Simulation summary

Compound	Symmetry	System	Method	Remark	Result
cubic AlRu₂Sc	Fm3̄m	-	r2SCAN, with independent particles	-	film's extinction coefficient k at 193 nm 2.39; film's refractive index n at 193 nm 1.26; thickness for an optical density of 3 at 193 nm 46 nm
tetragonal WOF₄	I4	-	the Bethe-Salpeter equation for an X-ray absorption spectrum (on r2SCAN's bands)	-	cross-section at the first peak of the O K edge by the Bethe-Salpeter equation 4.53 Mb
trigonal BiSbB₃N₃	P3	-	rev-vdW-DF2	-	volume 17.9 Å³ per atom
hexagonal ZnKAs	P6₃/mmc	(0001) surface plane	r²SCAN	may be polar	surface energy 0.85 J/m²
tetragonal SiC₃	P4₂/nmc	-	GW (G0W0@r2SCAN)	-	computed band gap 2.73 eV
triclinic Be₅LiNOF₁₂	P1	-	HSE06+D3	-	computed least direct gap 4.56 eV; density 2.17 g/cm³; energy above competing phases 20 meV/atom
rhombohedral IrRu₃Sn₆LaTe₆	R3̄	-	Boltzmann equation in r2SCAN	-	share of the lattice thermal conductivity that is tunnelling between modes at 300 K by the Boltzmann equation in r2SCAN 28.00 %; ratio of the best direction's lattice thermal conductivity to the worst's at 300 K by the Boltzmann equation in r2SCAN 1.09; lattice thermal conductivity in its worst direction at 300 K by the Boltzmann equation in r2SCAN 0.82 W/(m K); mean width of the phonons, as a share of their frequency, at 300 K by the Boltzmann equation in r2SCAN 3.30 %; mean lattice thermal conductivity in r2SCAN at 300 K 0.84 W/(m K)
rhombohedral Zr₂BiBa₄SbO₁₂	R3	-	r²SCAN	-	formation energy -2.90 eV per atom
rhombohedral HfGa₂MgN₄	R3̄m	-	HSE	-	computed least direct gap 2.20 eV
FeVF4	Cmmm	-	r2SCAN+U	-	density 4.10 g/cm³; energy above competing phases 4 meV/atom
monoclinic W₄ZrY₇N₁₆	Pm	-	r2SCAN, at 300 K with vibrations	-	volume at 300 K with vibrations by r2SCAN 15.23 Å³ per atom
tetragonal HgAg₂SiTe₄	I4̄2m	-	r2SCAN+rVV10	-	formation energy -0.10 eV per atom
orthorhombic NiNbTe₂	Pmna	-	HSE	-	computed band gap 0.00 eV
rhombohedral ScAcO₃	R3̄c	-	r2SCAN+rVV10	-	density 7.74 g/cm³; energy above competing phases 7 meV/atom; cohesive energy 7.21 eV/atom
cubic Hf₄MnS₈	F4̄3m	-	r2SCAN+rVV10	-	volume 21.5 Å³ per atom
orthorhombic CuCs₂SbSe₄	Fddd	-	r²SCAN	-	volume 35.9 Å³ per atom